DFT results

With PET-OMat-S (machine-learned potential), we obtain for Au5NiSb (P4/mmm) (on the lattice of Au5NiAs) an incompressibility of 141 GPa.

Calculations on ordered Cd0.2Hg0.8Se0.2Te0.8 (Imm2) with Stillinger-Weber (force field) yield an incompressibility of 44 GPa.

With MACE-MPA-0 (machine-learned potential), we obtain for TaMnRh6 (P4/mmm) an incompressibility of 241 GPa.

Calculations on Cu2MoSe4 (I-42m) with DFT-LDA yield an incompressibility of 34 GPa.